{"compound": "aqueous half-reaction [MoOF2(OH)(H2O)2] + e⁻ ⇌ [MoF2(OH)3(H2O)]⁻", "method": "r2SCAN-D4/SMD//B3LYP-D4 with no outer waters and a literature proton hydration energy", "remark": "the same calculation in ωB97M-V/SMD missed its lab check; the method's mean absolute error on like measurements is 0.26 V; a structure keeps a stray imaginary mode", "standard reduction potential vs SHE [V]": -0.78}
{"compound": "aqueous half-reaction [MoOCl2(OH)2(H2O)]⁻ + e⁻ ⇌ [MoCl2(OH)4]²⁻", "method": "LC-ωPBE-D3(BJ)/SMD//B3LYP-D4 with no outer waters and a literature proton hydration energy", "remark": "the same calculation in ωB97M-V/SMD missed its lab check; the method's mean absolute error on like measurements is 0.44 V", "standard reduction potential vs SHE [V]": -0.77}
{"compound": "the aqueous half-reaction [TiO(OH)3]⁻ + 2 H2O + H⁺ + e⁻ ⇌ [Ti(OH)4(H2O)2]⁻", "method": "ωB97M-V/SMD//B3LYP-D4 with 12 explicit outer waters", "remark": "the method's mean absolute error on like measurements is 0.19 V", "standard reduction potential vs SHE [V]": -0.32}
{"compound": "the aqueous half-reaction [Fe(C2H5NO2)(OH)(H2O)4]²⁺ + e⁻ ⇌ [Fe(C2H4NO2)(H2O)4]⁺ + H2O", "system": "ligand, in any protonation state: glycinate", "method": "PBE0-D3(BJ)/SMD//B3LYP-D4 with no outer waters and a literature proton hydration energy", "remark": "the same calculation in ωB97M-V/SMD missed its lab check; the method's mean absolute error on like measurements is 0.38 V", "standard reduction potential vs SHE [V]": 0.93}
{"compound": "aqueous half-reaction [Ir(OH)6]²⁻ + H⁺ + e⁻ ⇌ [Ir(OH)5(H2O)]²⁻", "method": "PBE0-D3(BJ)/SMD//B3LYP-D4 with 12 explicit outer waters", "remark": "the method's mean absolute error on like measurements is 0.19 V", "standard reduction potential vs SHE [V]": 0.47}
{"compound": "aqueous half-reaction [Ti(OH)4(H2O)2] + e⁻ ⇌ [Ti(OH)4(H2O)2]⁻", "method": "ωB97M-V/SMD//B3LYP-D4 with 12 explicit outer waters", "remark": "the method's mean absolute error on like measurements is 0.19 V", "standard reduction potential vs SHE [V]": -0.64}
{"compound": "aqueous half-reaction [Ru(C2H8N2)(H2O)4]³⁺ + e⁻ ⇌ [Ru(C2H8N2)(H2O)4]²⁺", "system": "ligand, in any protonation state: ethylenediamine", "method": "PBE0-D3(BJ)/SMD//B3LYP-D4 with no outer waters and a literature proton hydration energy", "remark": "the same calculation in ωB97M-V/SMD missed its lab check; the method's mean absolute error on like measurements is 0.38 V", "standard reduction potential vs SHE [V]": 0.44}
{"compound": "the aqueous half-reaction [Ir(NH3)6]⁴⁺ + e⁻ ⇌ [Ir(NH3)6]³⁺", "method": "r2SCAN-D4/SMD//B3LYP-D4 with no outer waters and a literature proton hydration energy", "remark": "the same calculation in ωB97M-V/SMD missed its lab check; the method's mean absolute error on like measurements is 0.26 V", "standard reduction potential vs SHE [V]": 2.66}
{"compound": "aqueous half-reaction [Co(C2H4NO2)(H2O)4]²⁺ + e⁻ ⇌ [Co(C2H4NO2)(H2O)4]⁺", "system": "ligand, in any protonation state: glycinate", "method": "LC-ωPBE-D3(BJ)/SMD//B3LYP-D4 with no outer waters and a literature proton hydration energy", "remark": "the same calculation in ωB97M-V/SMD missed its lab check; the method's mean absolute error on like measurements is 0.44 V", "standard reduction potential vs SHE [V]": 1.67}
{"compound": "aqueous half-reaction [Fe(OH)2(H2O)4]⁺ + e⁻ ⇌ [Fe(OH)2(H2O)3] + H2O", "method": "PBE0-D3(BJ)/SMD//B3LYP-D4 with no outer waters and a literature proton hydration energy", "remark": "the same calculation in ωB97M-V/SMD missed its lab check; the method's mean absolute error on like measurements is 0.38 V", "standard reduction potential vs SHE [V]": 0.21}
{"compound": "the aqueous half-reaction [MnF3(H2O)3] + e⁻ ⇌ [MnF3(H2O)3]⁻", "method": "ωB97M-V/SMD//B3LYP-D4 with 12 explicit outer waters", "remark": "the method's mean absolute error on like measurements is 0.19 V", "standard reduction potential vs SHE [V]": 0.70}
{"compound": "the aqueous half-reaction [Ru(OH)4(H2O)2] + e⁻ ⇌ [Ru(OH)4(H2O)2]⁻", "method": "LC-ωPBE-D3(BJ)/SMD//B3LYP-D4 with no outer waters and a literature proton hydration energy", "remark": "the same calculation in ωB97M-V/SMD missed its lab check; the method's mean absolute error on like measurements is 0.44 V", "standard reduction potential vs SHE [V]": -0.11}